C8H12Cl2O4 (space group P21/c) was studied in r²SCAN+rVV10, where its mean Bader charge on carbon atoms equals 0.56 e, its mean Bader charge on hydrogen atoms equals 0.07 e, its mean Bader charge on oxygen atoms equals -1.19 e and its mean Bader charge on chlorine atoms equals -0.28 e.